[r2SCAN] Cs2SrTa2O7 (R-3m): electron density-of-states effective mass = 0.59 m₀, m*_e along the lightest axis = 0.49 m₀, electron effective mass in the heaviest direction = 0.67 m₀, vertical energy gap from the conduction band edge to the next band up = 1.27 eV, DOS effective mass m_d* for holes = 7.29 m₀, hole effective mass in the lightest direction = 4.70 m₀
[r2SCAN] ordered Mg0.5Cd0.5O (Fd-3m): electron density-of-states effective mass = 0.254 m₀, m*_e along the lightest axis = 0.26 m₀, electron effective mass in the heaviest direction = 0.26 m₀, vertical energy gap from the conduction band edge to the next band up = 3.48 eV, DOS effective mass m_d* for holes = 6.567 m₀, hole effective mass in the lightest direction = 2.183 m₀
[r2SCAN+rVV10] Mg2SbI (P-3m1): electron density-of-states effective mass = 1.19 m₀, m*_e along the lightest axis = 0.44 m₀, electron effective mass in the heaviest direction = 0.721 m₀, vertical energy gap from the conduction band edge to the next band up = 1.84 eV, DOS effective mass m_d* for holes = 2.362 m₀, hole effective mass in the lightest direction = 0.569 m₀
[r2SCAN+rVV10] Sr2PbSe3 (I4/mmm): electron density-of-states effective mass = 0.93 m₀, m*_e along the lightest axis = 0.14 m₀, electron effective mass in the heaviest direction = 10.16 m₀, vertical energy gap from the conduction band edge to the next band up = 1.00 eV, DOS effective mass m_d* for holes = 1.31 m₀, hole effective mass in the lightest direction = 0.17 m₀
[r2SCAN] LiNb2O4H (R-3m): electron density-of-states effective mass = 5.22 m₀, m*_e along the lightest axis = 1.44 m₀, electron effective mass in the heaviest direction = 1.98 m₀, vertical energy gap from the conduction band edge to the next band up = 0.47 eV, DOS effective mass m_d* for holes = 0.75 m₀, hole effective mass in the lightest direction = 0.56 m₀
[r2SCAN+rVV10] rutile SnO2: electron density-of-states effective mass = 0.22 m₀, m*_e along the lightest axis = 0.20 m₀, electron effective mass in the heaviest direction = 0.24 m₀, vertical energy gap from the conduction band edge to the next band up = 5.00 eV, DOS effective mass m_d* for holes = 1.50 m₀, hole effective mass in the lightest direction = 1.44 m₀ [experiment: electron mass 0.3 m_e (density-of-states)]
[r2SCAN+rVV10] RbAuI3 (C2/m): electron density-of-states effective mass = 1.10 m₀, m*_e along the lightest axis = 0.11 m₀, vertical energy gap from the conduction band edge to the next band up = 2.72 eV, DOS effective mass m_d* for holes = 1.03 m₀, hole effective mass in the lightest direction = 0.25 m₀, m_h* along the heaviest direction = 3.08 m₀
[r2SCAN+rVV10] CuAuI2 (I-42d): electron density-of-states effective mass = 0.11 m₀, m*_e along the lightest axis = 0.12 m₀, electron effective mass in the heaviest direction = 0.13 m₀, vertical energy gap from the conduction band edge to the next band up = 1.73 eV, DOS effective mass m_d* for holes = 1.32 m₀, hole effective mass in the lightest direction = 0.71 m₀
[r2SCAN+rVV10] Cd3In2Te5Cl2 (Pmma): electron density-of-states effective mass = 0.18 m₀, m*_e along the lightest axis = 0.14 m₀, electron effective mass in the heaviest direction = 0.22 m₀, vertical energy gap from the conduction band edge to the next band up = 0.50 eV, DOS effective mass m_d* for holes = 1.06 m₀, hole effective mass in the lightest direction = 0.23 m₀
[r2SCAN+rVV10] CuTe2Br (P21/c): electron density-of-states effective mass = 0.78 m₀, m*_e along the lightest axis = 0.54 m₀, electron effective mass in the heaviest direction = 1.87 m₀, vertical energy gap from the conduction band edge to the next band up = 0.63 eV, DOS effective mass m_d* for holes = 3.91 m₀, hole effective mass in the lightest direction = 1.18 m₀
[r2SCAN] AgCuI2 (P4/nmm): electron density-of-states effective mass = 0.27 m₀, m*_e along the lightest axis = 0.27 m₀, electron effective mass in the heaviest direction = 0.32 m₀, vertical energy gap from the conduction band edge to the next band up = 1.83 eV, DOS effective mass m_d* for holes = 3.03 m₀, hole effective mass in the lightest direction = 0.96 m₀
[r2SCAN] 1T-GeI2: electron density-of-states effective mass = 0.42 m₀, m*_e along the lightest axis = 0.26 m₀, electron effective mass in the heaviest direction = 1.49 m₀, vertical energy gap from the conduction band edge to the next band up = 0.42 eV, DOS effective mass m_d* for holes = 3.98 m₀, hole effective mass in the lightest direction = 1.08 m₀
[r2SCAN] Pb2LuSbO6 (R3): electron density-of-states effective mass = 0.92 m₀, m*_e along the lightest axis = 0.40 m₀, electron effective mass in the heaviest direction = 0.46 m₀, vertical energy gap from the conduction band edge to the next band up = 1.33 eV, DOS effective mass m_d* for holes = 4.91 m₀, hole effective mass in the lightest direction = 1.30 m₀
[r2SCAN+rVV10] AuI (Cmme): electron density-of-states effective mass = 1.32 m₀, m*_e along the lightest axis = 0.31 m₀, electron effective mass in the heaviest direction = 1.00 m₀, vertical energy gap from the conduction band edge to the next band up = 0.08 eV, DOS effective mass m_d* for holes = 0.46 m₀, hole effective mass in the lightest direction = 0.24 m₀
[r2SCAN] KZn4AsP2 (R-3m): electron density-of-states effective mass = 2.19 m₀, m*_e along the lightest axis = 0.23 m₀, electron effective mass in the heaviest direction = 1.38 m₀, vertical energy gap from the conduction band edge to the next band up = 0.97 eV, DOS effective mass m_d* for holes = 1.20 m₀, hole effective mass in the lightest direction = 0.37 m₀
[r2SCAN+rVV10] CrOBr (Pmmn): electron density-of-states effective mass = 1.59 m₀, m*_e along the lightest axis = 1.08 m₀, electron effective mass in the heaviest direction = 3.09 m₀, vertical energy gap from the conduction band edge to the next band up = 0.53 eV, DOS effective mass m_d* for holes = 0.91 m₀, hole effective mass in the lightest direction = 0.49 m₀
[r2SCAN] Bi2SiO5 (Cmc21): electron density-of-states effective mass = 0.68 m₀, m*_e along the lightest axis = 0.37 m₀, electron effective mass in the heaviest direction = 3.24 m₀, vertical energy gap from the conduction band edge to the next band up = 1.08 eV, DOS effective mass m_d* for holes = 2.11 m₀, hole effective mass in the lightest direction = 0.74 m₀
[r2SCAN] TlReO4 (I41/a): electron density-of-states effective mass = 4.68 m₀, m*_e along the lightest axis = 1.00 m₀, electron effective mass in the heaviest direction = 12.03 m₀, vertical energy gap from the conduction band edge to the next band up = 0.53 eV, DOS effective mass m_d* for holes = 4.79 m₀, hole effective mass in the lightest direction = 1.35 m₀
[r2SCAN] CdGeP2 (Pna21): electron density-of-states effective mass = 0.44 m₀, m*_e along the lightest axis = 0.22 m₀, electron effective mass in the heaviest direction = 0.67 m₀, vertical energy gap from the conduction band edge to the next band up = 0.19 eV, DOS effective mass m_d* for holes = 0.57 m₀, hole effective mass in the lightest direction = 0.19 m₀
[r2SCAN+D4] ZrPI (Pmmn): electron density-of-states effective mass = 2.60 m₀, minimum interband spacing to the next-higher band over near-edge electron states = 0.08 eV, m*_e along the lightest axis = 0.32 m₀, electron effective mass in the heaviest direction = 2.87 m₀, vertical energy gap from the conduction band edge to the next band up = 1.04 eV, DOS effective mass m_d* for holes = 0.25 m₀
[r2SCAN+rVV10] K2AgSbBr6 (Fm-3m): electron density-of-states effective mass = 0.70 m₀, m*_e along the lightest axis = 0.28 m₀, electron effective mass in the heaviest direction = 0.28 m₀, vertical energy gap from the conduction band edge to the next band up = 2.46 eV, DOS effective mass m_d* for holes = 0.94 m₀, hole effective mass in the lightest direction = 0.34 m₀
[r2SCAN+rVV10] PbCN2 (Pnma): electron density-of-states effective mass = 0.89 m₀, m*_e along the lightest axis = 0.45 m₀, electron effective mass in the heaviest direction = 0.65 m₀, vertical energy gap from the conduction band edge to the next band up = 0.00 eV, DOS effective mass m_d* for holes = 4.48 m₀, hole effective mass in the lightest direction = 0.44 m₀
[r2SCAN+rVV10] BaAu2GeSe4 (P-421c): electron density-of-states effective mass = 0.45 m₀, m*_e along the lightest axis = 0.39 m₀, electron effective mass in the heaviest direction = 0.50 m₀, vertical energy gap from the conduction band edge to the next band up = 0.96 eV, DOS effective mass m_d* for holes = 7.22 m₀, hole effective mass in the lightest direction = 1.19 m₀
[r2SCAN] LiBa2Fe2N3 (C2/c): electron density-of-states effective mass = 6.43 m₀, m*_e along the lightest axis = 1.31 m₀, electron effective mass in the heaviest direction = 4.72 m₀, vertical energy gap from the conduction band edge to the next band up = 0.15 eV, DOS effective mass m_d* for holes = 2.05 m₀, hole effective mass in the lightest direction = 0.38 m₀